| Compound | Space group | System | Method | Formation energy [eV/atom] | lab value |
|---|---|---|---|---|---|
| In2MgNa | No. 123 | - | DFT-r2SCAN | -0.19 | - |
| Cl2Ge3In2Se2 | No. 8 | - | r2SCAN+rVV10 | -0.58 | - |
| As4Cd3Rb2Sn | No. 8 | - | r2SCAN+rVV10 | -0.41 | - |
| CaP2Se6Sn | No. 7 | - | DFT-r2SCAN | -0.67 | - |
| kesterite-type Ag2GeS4Zn | - | - | DFT-r2SCAN | -0.49 | Ag2GeS4Zn (phase not stated): formation enthalpy = -449.2 kJ/mol (298 K) |
| C2ReTa | No. 187 | - | DFT-r2SCAN | -0.23 | - |
| zinc-blende gallium monophosphide | - | - | DFT-r2SCAN | -0.52 | formation enthalpy = -100.4 kJ/mol (zincblende, 298.15 K) |
| NaGe | C2/c | - | DFT-r2SCAN | -0.21 | - |
| CaCuFTe | No. 129 | - | r2SCAN+rVV10 | -2.07 | - |
| BeBrCl | No. 65 | - | r2SCAN+rVV10 | -1.42 | - |
| SnIBr | Pnma | - | r2SCAN+rVV10 | -0.69 | - |
| AlF4HK2 | No. 123 | - | DFT-r2SCAN | -2.87 | - |
| PbAcTe | I4/mmm | - | DFT-r2SCAN | -1.23 | - |
| BrH4I3Sr4 | No. 99 | - | r2SCAN+rVV10 | -1.44 | - |
| In3GaSb2Se4 | R3m | - | r2SCAN+rVV10 | -0.49 | - |
| Na2PtBr4 | I4/m | - | rev-vdW-DF2 | -0.96 | - |
| La2MgGe2 | P4/mbm | - | r2SCAN+rVV10 | -0.86 | - |
| Tl2(IO3)I | P-1 | no spin | r2SCAN+rVV10 | -0.61 | - |
| Pd2SbAs | P-6m2 | - | DFT-PBEsol | -0.36 | - |
| Au2Ca5Cd | No. 140 | - | r2SCAN+rVV10 | -0.57 | - |
| AlReSi | No. 72 | - | r2SCAN+rVV10 | -0.49 | - |
| ordered Sr0.5Ca0.5PdH2 | No. 123 | - | DFT-r2SCAN | -0.59 | - |
| Ac3InN | Pm-3m | - | DFT-r2SCAN | -0.85 | - |
| alpha-stannous sulfide | No. 62 | - | DFT-r2SCAN | -0.48 | formation enthalpy = -100 kJ/mol (298 K) |